Calculated properties

transition-state theory on HSE06-D3(BJ)//r²SCAN+rVV10 predicts that the reaction O-H* + HfCp(NMe2)3 → O-Hf(C5H5)(NMe2)2* + HNMe2 (HfCp(NMe2)3 = (cyclopentadienyl)tris(dimethylamido)hafnium) at a full inhibitor layer of trimethoxy(propyl)silane (bound by Si(nPr)(OMe)3 + H* → SiC5H13O2* + CH4O; 2.8 per nm²), less one molecule per cell, on amorphous SiO2 with 4.1×10¹⁴ OH/cm² (in-plane cell area 1.45 nm², pressure of the gas 10 Pa) (remark: not checked against measurements; from a constrained structure, not a true saddle; one patch of a glass that a learned potential made; the slab has a lower form; the top may be a constrained point on the way into the layer; with estimated vibrations) has a common logarithm of the net per-site reaction rate in s⁻¹ at 150 °C, competition from other reactions ignored of -10.1, a common logarithm of the net per-site reaction rate in s⁻¹ at 250 °C, competition from other reactions ignored of -9.1 and a common logarithm of the net per-site reaction rate in s⁻¹ at 350 °C, competition from other reactions ignored of -8.5.
transition-state theory on ωB97M-V//r²SCAN+rVV10 gives the reaction Hf(NMe2)4 → HfC8H24N4(H)* (in which the surface's O-H bond parts, with what it took from the surface in brackets; Hf(NMe2)4 = tetrakis(dimethylamido)hafnium) at a full inhibitor layer of aniline (bound by aniline + OH* → C6H6N* + H2O; 4.2 per nm²), less one molecule per cell, on amorphous HfO2 with 6.7×10¹⁴ OH/cm² (in-plane cell area 1.19 nm², pressure of the gas 10 Pa) (remark: not checked against measurements; from a constrained structure, not a true saddle; one patch of a glass that a learned potential made; the product can fall back, so it assumes a further step that takes 1 s; with estimated vibrations) a common logarithm of the net per-site reaction rate in s⁻¹ at 150 °C, competition from other reactions ignored of -5.7, a common logarithm of the net per-site reaction rate in s⁻¹ at 250 °C, competition from other reactions ignored of -8.6 and a common logarithm of the net per-site reaction rate in s⁻¹ at 350 °C, competition from other reactions ignored of -10.6.
transition-state theory on optB88-vdW//r²SCAN+rVV10 predicts that the reaction HfCl4 → HfCl3* + Cl* at a full inhibitor layer of benzenethiol (bound by PhSH → C6H5* + S* + ½ H2; 1.9 per nm²) on Ru (0001), bare (in-plane cell area 1.57 nm², pressure of the gas 10 Pa) (remark: not checked against measurements; a higher saddle may lie on the way; from a constrained structure, not a true saddle; the inhibitors move aside, over an unknown barrier; the product can fall back, so it assumes a further step that takes 1 s; with estimated vibrations) has a common logarithm of the net per-site reaction rate in s⁻¹ at 150 °C, competition from other reactions ignored of -4.0, a common logarithm of the net per-site reaction rate in s⁻¹ at 250 °C, competition from other reactions ignored of -5.8 and a common logarithm of the net per-site reaction rate in s⁻¹ at 350 °C, competition from other reactions ignored of -7.0.
transition-state theory on HSE06-D3(BJ)//r²SCAN+rVV10 gives the reaction N-H* + MoO2Br2 → N-MoO2Br* + HBr at a full inhibitor layer of acetic acid (bound by AcOH + NH2* → C2H3O2* + NH3; 4.3 per nm²), less one molecule per cell, on a-Si3N4 slab terminated by NH2 (4.3 nm⁻²) and NH (4.3 nm⁻²) (in-plane cell area 1.16 nm², pressure of the gas 10 Pa) (remark: not checked against measurements; its edge-sharing tetrahedra may be unusually reactive; one patch of a glass that a learned potential made; the slab has a lower form; with estimated vibrations) a common logarithm of the net per-site reaction rate in s⁻¹ at 250 °C, competition from other reactions ignored of 0.5, a common logarithm of the net per-site reaction rate in s⁻¹ at 400 °C, competition from other reactions ignored of 0.7 and a common logarithm of the net per-site reaction rate in s⁻¹ at 550 °C, competition from other reactions ignored of 0.5.
transition-state theory on optB88-vdW//r²SCAN+rVV10 gives the reaction [CHO2]* + Hf(NMe2)4 → NMe2* + [CHO2]Hf(NMe2)3* (Hf(NMe2)4 = tetrakis(dimethylamido)hafnium) at a full inhibitor layer of HCOOH (bound by HCOOH → CHO2* + ½ H2; 7.4 per nm²), less one molecule per cell, on W (110), bare (in-plane cell area 1.48 nm², pressure of the gas 10 Pa) (remark: not checked against measurements; an unconfirmed saddle; the product can fall back, so it assumes a further step that takes 1 s; with estimated vibrations) a common logarithm of the net per-site reaction rate in s⁻¹ at 150 °C, competition from other reactions ignored of -18.1, a common logarithm of the net per-site reaction rate in s⁻¹ at 250 °C, competition from other reactions ignored of -16.0 and a common logarithm of the net per-site reaction rate in s⁻¹ at 350 °C, competition from other reactions ignored of -15.6.
transition-state theory on r²SCAN+rVV10 predicts that the reaction C2H5S2* + H* → ethanedithiol at a full inhibitor layer of 1,2-ethanedithiol (bound by ethanedithiol + OH* → C2H5S2* + H2O; 2.7 per nm²) on amorphous Al2O3 with 7.2×10¹⁴ OH/cm² (slab cell with a surface area of 1.11 nm²) (remark: this method missed its lab check on layers' densities and losses; one patch of a glass that a learned potential made; the loss may only thin the layer; the reference surface relaxed to a lower form; the slab has a lower form) has a common logarithm of the net per-site reaction rate in s⁻¹ at 150 °C, competition from other reactions ignored of 5.7, a common logarithm of the net per-site reaction rate in s⁻¹ at 250 °C, competition from other reactions ignored of 7.9, a common logarithm of the net per-site reaction rate in s⁻¹ at 350 °C, competition from other reactions ignored of 9.5 and a common logarithm of the net per-site reaction rate in s⁻¹ at 450 °C, competition from other reactions ignored of 10.5.
transition-state theory on optB88-vdW//r²SCAN+rVV10 predicts that the reaction RuO4 → RuO3* + O* at a full inhibitor layer of pyrrole (bound by pyrrole → C4H4N* + ½ H2; 4.0 per nm²), less one molecule per cell, on bare Cu(111) (1.48 nm² cell, gas at 10 Pa) (remark: not checked against measurements; a structure isn't fully relaxed; the product can fall back, so it assumes a further step that takes 1 s; with estimated vibrations) has a common logarithm of the net per-site reaction rate in s⁻¹ at 150 °C, competition from other reactions ignored of -7.9, a common logarithm of the net per-site reaction rate in s⁻¹ at 250 °C, competition from other reactions ignored of -6.3 and a common logarithm of the net per-site reaction rate in s⁻¹ at 350 °C, competition from other reactions ignored of -5.1.